Computed values

| Compound | Space group | Case | Method | Remark | Result |
|---|---|---|---|---|---|
| bare Cu(111) surface | - | reaction BuCCH → C6H9* + H* (by C-H scission; BuCCH = 1-hexyne), 0.88 nm² supercell | r2SCAN+rVV10 | - | C-H distance at the transition state (a bond that the reaction breaks) 1.55 Å; lower bound on the transition state's imaginary frequency 1179 cm-1; zero-point correction to the transition-state energy (relative to the separated reactants) -0.19 eV |
| SiH2N(C(CH3)(NCH3))(CH3)* → Me-amd* + SiH2* on the Ru(10-15) surface | - | Me-amd: N,N'-dimethylacetamidinate | RPBE//rev-vdW-DF2 | further bonds break past the saddle; the top lies below the separated reactants or products | activation barrier from the adsorbed reactant -0.03 eV |
| amorphous SiO2 with 4.1 OH per nm² | - | band of the bend of OH bonded to Si (mixed with the Si-O stretch of OH bonded to Si; motion of the slab's own bonds; the higher in wavenumber of 2 such; one mode per cell) at the reacting site before the step O-H* + SiCl4 → O-SiCl3* + HCl, 1.5 nm² cell | GGA-PBEsol | not checked against measurements; one small patch, and a learned potential made the glass; less sure, as it couples to atoms that were held; rough, from few k-points | infrared intensity (per cell, summed over both in-plane directions) 280 km/mol |
| 4H-silicon carbide | P6_3mc, no. 186 | Mg-vacancy pair (Mg_Si–V_C), C on h and Si on k, m = 1 μB at charge -1, m = 0 μB at charge -2, q = -1 in a metastable configuration | r²SCAN | such values missed their lab check | emission width at 0 K (hole capture at charge -2) 0.39 eV |
| reaction NH2OH + Si(OH)2(GeH3)2 → Si(OH)2(GeH3)(ONH2) + GeH4 in aqueous solution | - | 1 M undissociated species in pure water, implicit solvent only | r2SCAN-D4/SMD//B3LYP-D4 | checked against only a few measurements | Gibbs energy of reaction at 25 °C -94.2 kJ/mol |
| low-density non-crystalline InGaZnO4 (mass density 5.24 g/cm³) | - | O atom (bonded to 2 In, 1 Ga and 1 Zn at 1.93 to 2.28 Å), pristine, quenched model 4 | HSE06 on r2SCAN geometries | such values missed their lab check; a learned potential made the glass | quadrupole coupling C_Q of ¹⁷O -1.77 MHz |
| dissociation of adsorbed SiCl2SiCl3 to adsorbed SiCl3 and SiCl2 on Sc/Si-terminated ScSi(010) (c < a < b setting) | - | - | r2SCAN+rVV10//rev-vdW-DF2 | not checked against measurements; a bond is so stretched that an adsorbate may be little more than its pieces; the program warned about an electronic state | reaction energy (each species adsorbed separately) -0.96 eV |
| a-HfO2 with an OH site density of 6.7 sites/nm² | - | H2O adsorbed on a full inhibitor layer of 3-hexyne (bound by hexyne + H* → C6H11*; 2.5 per nm²), 1.19 nm² supercell | r2SCAN+rVV10 | one patch of a glass that a learned potential made | shortest distance from the molecule's O to the surface's Hf 2.33 Å; shortest distance from the molecule's H to the surface's O 1.77 Å; net Bader charge of the adsorbed molecule 0.00 e |
| solid Ni(C12H28NP2STe)2 (C12H28NP2STe has SMILES CC(C)P(=S)(N=P([Te-])(C(C)C)C(C)C)C(C)C) | - | P-1 phase, molecular solid, 1 formula unit in each primitive cell | PBE0-D4//rev-vdW-DF2 | the same calculation in rev-vdW-DF2 missed its lab check on differences between like compounds; melting and decomposition are ignored; this method overstates metal-organics' vapor pressures, on average over tenfold | log10 of the vapor pressure in Pa (25 °C) -13.4; log10 of the vapor pressure in Pa (300 °C) 3.1; log10 of the vapor pressure in Pa (350 °C) 4.5; log10 of the vapor pressure in Pa (400 °C) 5.7; sublimation temperature at a vapor pressure of 1 Torr 543 K |
| monoclinic zirconium oxide | P2_1/c, no. 14 | S substitutional on O, 3-fold Zr-coordinated O site, mean distance 2.09 Å, total magnetic moment 0 μB for q = +4 and 1 μB for q = +3 | DD-r2SCAN | it has rearranged away from the named sites; one charge is never the lowest (negative U) | transition level above valence band (+4/+3) 2.62 eV; transition level below conduction band (+4/+3) 3.39 eV |
| SiClI2 adsorbed on the TiSi2 (131) facet terminated by silicon and titanium (C54 structure, a axis shortest, c axis longest) | - | - | rev-vdW-DF2 | some starts fell apart, so it may be short-lived | shortest bond from adsorbate Si to surface Ti 2.53 Å; shortest bond from adsorbate Si to surface Si 2.85 Å; shortest bond from adsorbate I to surface Ti 2.71 Å; Cl-Si bond length within the adsorbate 2.09 Å; longest Si-I bond length within the adsorbate 2.92 Å |
| free-standing (100) slab of polar orthorhombic (Pca21) Hf0.5Zr0.5O2 with 6 cation layers | - | polar axis c, Hf and Zr in alternate planes, 1×2 cell, bare, doped with 2 N for O and 1 O vacancy per 51 Å² cell, dopants in the outermost cation layer at the face with the lower vacuum level before doping | one-shot HSE06 on r2SCAN+rVV10 orbitals and geometries | the same calculation in r2SCAN+rVV10 missed its lab check; the doped film is only metastable; the doped film is only metastable with the dopants in the middle | segregation energy from the film's middle (negative if favorable) -0.478 eV per N |
| isolated Al⁰–Pt⁰ atom pair | - | state: lowest found, energy reference: free atoms | scalar-relativistic Hartree-Fock | not checked against measurements | interaction energy (0.6 Å apart) 816.1 eV; interaction energy (0.7 Å apart) 482.5 eV; interaction energy (0.8 Å apart) 297.3 eV |
| reaction Al(CH3CH(CH2)CH3)3(g) + Rh(acac)(CO)2(g) → RhAl(s) + CH3CCC(CH3)O(g) + 3 CH3C(CH2)CH3(g) + 2 CO(g) + H2(g) + H2O(g) | - | acac: acetylacetonate | CCSD(T) with measured sublimation enthalpies and rev-vdW-DF2's formation energy of the solid | - | reaction enthalpy at 298 K 1.93 eV |
| dissociation of MoOI2* into MoOI* and I* on Si-terminated hexagonal MoSi2(10-11) | - | - | harmonic transition-state theory on optB88-vdW//rev-vdW-DF2 | the same calculation in rev-vdW-DF2 missed its lab check on barriers; the barrier may be too low, as DFT didn't follow the whole path | log10 of the forward rate constant in s⁻¹ (200 °C) 4.4; log10 of the forward rate constant in s⁻¹ (300 °C) 5.8; log10 of the forward rate constant in s⁻¹ (400 °C) 6.7 |
| 3R-molybdenum(IV) sulfide | R3m, no. 160 | Ti interstitial, chemical potentials referenced to the elemental phases | rev-vdW-DF2 with HSE06 band edges | a lower state may be missing; not checked against measurements | formation energy with Fermi level in mid gap 0.48 eV; most stable charge with Fermi level in mid gap 2 e |
| gas-phase reaction Cr(vtms)(CO)5 → Cr(CO)5 + SiMe3(vinyl) | - | vtms: vinyltrimethylsilane | r2SCAN-D4//PBE0-D3(BJ) | this method missed its lab check | bond dissociation enthalpy at 298 K 121.4 kJ/mol |
| reaction Ni(CO)2(N2)(g) + e⁻ → Ni(CO)(N2)⁺(g) + CO(g) + 2e⁻ | - | - | ωB97M-V//ωB97X-D3(BJ) | not checked against measurements; far from the other functionals; the double hybrid and the other functionals disagree | thermochemical threshold energy at 0 K 8.20 eV |
| diamond cubic silicon | Fd-3m, no. 227 | Co substitutional, ground-state configuration in each charge state | HSE | - | change in formation energy at a hydrostatic volume change of -1.5% (charge 0) -28 meV; change in formation energy at a hydrostatic volume change of +1.5% (charge 0) 20 meV; change in formation energy at -2% biaxial strain in the (001) plane in the most favourable orientation (charge 0) -307 meV; change in formation energy at +2% biaxial strain in the (001) plane in the most favourable orientation (charge 0) -82 meV; change in formation energy at -1% strain under uniaxial stress along [110] in the most favourable orientation (charge 0) -62 meV; change in formation energy at +1% strain under uniaxial stress along [110] in the most favourable orientation (charge 0) -32 meV |
| gas-phase dissociation SbPhCl2⁺ → SbCl2⁺ + Ph | - | - | ωB97M-V//ωB97X-D3(BJ) | not checked against measurements | dissociation energy at 0 K 2.25 eV |
| cyclo[C(CHCH3)CHCHCHCH] adsorbed on Si-terminated CoSi2(111) precovered with 16.1 Si per nm² | - | surface cell area 1.49 nm² | r2SCAN+rVV10//rev-vdW-DF2 | the same calculation in rev-vdW-DF2 missed its lab check on clean surfaces; the clean surface's cell may differ in width | change in adsorption energy from the clean surface (positive if weaker) -0.28 eV |
| NiAl (nickel monoaluminide) | Pm-3m, no. 221 | ledge along [010] on the (100) surface terminated by the Al layer, unreconstructed monolayer-high step on vicinal (501) with 14.3 Å wide terraces, second most favorable edge termination in PBEsol at the midpoint of the chemical potential range, 6-fold Al as its least coordinated atom, 0.5 extra Al atoms per step repeat over bulk plus terraces | r2SCAN+rVV10 on rescaled PBEsol geometries | such dipoles came out smaller than the few measured ones | step dipole moment per period (positive if it lowers the work function) -0.104 D |
| single Sn atom on suspended graphene with a one-ring pore (six C atoms removed) and O substituted at its 6 rim sites | - | at its final position after adsorption | r2SCAN+rVV10 | - | Bader charge of Sn 0.85 e; shortest Sn-O distance 2.79 Å |
| bixbyite indium sesquioxide | - | Si-vacancy pair (Si_In–V_In), at the energy minimum of the migration path | HSE | a rival form or path lies close; not checked against measurements | relaxation volume (charge -2, Fermi level at the valence band top) 1.8 Å³; relaxation volume (charge -2, Fermi level at the conduction band bottom) -10.0 Å³ |